First-principles data

* a-InGaZnO (In:Ga:Zn = 1:1:4), O atom (bonded to 1 In and 3 Zn at 1.94 to 2.21 Å), defect-free, quenched sample 3: HSE06 on r2SCAN geometries (remark: such values missed their lab check; a learned potential made the glass; the sign means little, as η is near 1) quadrupole coupling C_Q of ¹⁷O -2.78 MHz
* HfO2 (polar orthorhombic, No. 29) doped with Sc and Nb on 3.12% and 3.12% of the cation sites respectively, stress-free, one quasi-random Hf30ScNbO64 cell, single domain, axis 1 the long one and 3 along the polarization as counted from fluorite: r2SCAN+rVV10 (remark: not checked against measurements) elastic constant C44 97 GPa, elastic constant C55 98 GPa, elastic constant C66 140 GPa
* GaN [P6_3mc], Ge_Ga at the ESF on the (0001) plane, charge +1: r2SCAN (remark: not checked against measurements) segregation energy (on the site nearest the fault plane, negative if bound, from the side of the polar fault on which the guest's energy is lower) 0.099 eV, segregation energy (on the lowest site near the fault, negative if bound, from the side of the polar fault on which the guest's energy is lower) 0.014 eV
* a 2-atom W cluster on Si(100)-(2×1), with one OH and one H on each dimer, and every OH on the same side of the row, lowest form found, including any reaction with the surface: r2SCAN+rVV10 (remark: an atom lies within the surface; it reacts with the surface, and a lower structure may well be missing) shortest W-W distance within the cluster 2.45 Å, shortest distance to a surface O atom 1.89 Å, net Bader charge on the cluster 0.87 e, net Hirshfeld spin moment on the cluster 0.9 μB, adhesion energy against the free cluster frozen in this shape (positive if bound) 6.87 eV
* gaseous GeMe2(NH2)⁺, singlet, cation of: amidodimethylgermanium: ωB97X-D3(BJ) Hirshfeld charge on the Ge atom 0.70 e, Hirshfeld charge on each methyl ligand 0.11 e, Hirshfeld charge on the amido ligand 0.09 e
* a-InGaZnO (In:Ga:Zn = 3:1:1), O atom (bonded to 3 In and 1 Ga; 3.03 Å from the defect) at an O vacancy (charge 0; the missing O was bonded to 3 In; nearest metals In at 1.9 Å, In at 1.9 Å, In at 2.0 Å, Ga at 3.5 Å and In at 3.8 Å): r2SCAN (remark: not checked against measurements; a learned potential made the glass; with the core hole its sign may differ) initial-state O 1s binding-energy shift (relative to its element's mean in the defect-free film) 0.49 eV, initial-state O 1s binding-energy shift (relative to the same atom without the defect) 0.08 eV
* PSG with a 1:8 P:Si atomic ratio (modeled as Si32P4O74), one CO molecule, at one cell's lowest site, centred 3.23 Å from the nearest atom of the undisturbed glass, closest contact C to O 3.14 Å: r2SCAN on r2SCAN+rVV10 geometries (remark: not checked against measurements; the glass is a bond-switching model) solution energy (from the free gas, negative if bound) -0.12 eV
* ZB GaAs, Rh_Ga: DD-RSH-CAM distance from the Rh atom to its nearest neighbour, As (charge +1) 2.38 Å, displacement of the Rh atom from the lattice site (charge +1) 0.01 Å, distance from the Rh atom to its nearest neighbour, As (charge 0) 2.35 Å, displacement of the Rh atom from the lattice site (charge 0) 0.26 Å, distance from the Rh atom to its nearest neighbour, As (charge -1) 2.42 Å, displacement of the Rh atom from the lattice site (charge -1) 0.06 Å